DFT results

1. MgMnSi (space group P4/nmm): rev-vdW-DF2 volume 15.3 Å³/atom